Calculated properties

Within GGA-PBEsol, HfAu4Ga (Cmmm) is found to have a volume per atom of 17 Å^3/atom.
Within HSE, HfO6Pb2Sn (R3, rhombohedral) is found to have a lattice parameter a of 5.792 Å and a c of 14.33 Å.
A neutral V-on-Zn antisite in V2Co2Zn (P4/mbm) (30-atom cell, from the pure elements) was studied in GGA-PBEsol, where its defect formation enthalpy ΔHf equals 0.8 eV.
the (100) CoPdPtV surface (I-4m2, tetragonal) (5.6 Å thick film) was studied in r²SCAN (remark: doubtful: the cells may be in different spin or electronic states, so their differences needn't come from the stated change), where its density of states within about 0.2 eV of the Fermi energy equals 0.940 states/eV per atom, its spin polarisation near the Fermi level equals -2.62 % and its largest single-site spin moment (m_max) equals 1.925 μ_B.
Within PET-MAD-S 1.6 (machine-learned potential), Al replacing Si in GeSiTi2Zr2 (P4mm, tetragonal) (1 out of 4) is found to have a substitution energy E_sub of 1.4 eV.
the (100) CaN2Ti surface (Pmmn, orthorhombic) (7.2 Å thick film) was studied in r²SCAN, where its E_surf equals 1.3 J m⁻².
Within HSE12s, the (100) surface of Cs2RbI3 (Immm) (5.3 Å film) is found to have an EA of 1.5 eV.
the (001) MgS8V4 surface (F-43m, cubic) (14.6 Å thick film) was studied in r²SCAN, where its E_surf equals 0.3 J m⁻².
Within LDA, the (100) surface of UFeAs2 (P4/nmm) (3.9 Å film) is found to have a density of states within about 0.2 eV of the Fermi energy of 1.261 states/eV per atom and a largest single-site spin moment (m_max) of 0.000 μ_B.
A free-standing 2D crystal of ordered HfS1.5Te0.5 (C2/m, monoclinic) (4 monolayers) was studied in rVV10, where its cleavage energy equals 0.4 J m⁻².
Ga replacing B in BCaNi4 (P6/mmm, hexagonal) (1 out of 6) was studied in r²SCAN, where its density of states within about 0.4 eV of the Fermi energy equals 0.839 states/eV per atom.
Within r²SCAN, neutral Zr on the Y site in N5Y4Zr (I4/m, tetragonal) (30 atoms per supercell) is found to have a mean outward displacement of first-shell atoms from the defect site of -0.090 Å and a largest host-atom relaxation distance of 0.103 Å.
CdPd3PtZn (I4/mmm, tetragonal) was studied in GGA-PBEsol, where its Debye temperature from elastic constants equals 289.0 K.
the (100) ordered Cd0.8Hg0.2O surface (C2/m, monoclinic) (9.6 Å thick film) was studied in LDA, where its density of states within about 0.2 eV of the Fermi energy equals 0.299 states/eV per atom.
the (100) Pt5Sc2Zn surface (Pbam, orthorhombic) (11.1 Å thick film) was studied in r²SCAN, where its mean nearest-neighbor separation equals 2.650 Å, its geometric slab thickness excluding atomic radii equals 10.45 Å and its minimum distance between any two atoms equals 2.535 Å.
Within LDA, the (10-10) ReB2-type B2Ru surface (5.0 Å thick film) (remark: doubtful) is found to have a density of states within about 0.2 eV of the Fermi energy of 0.325 states/eV per atom.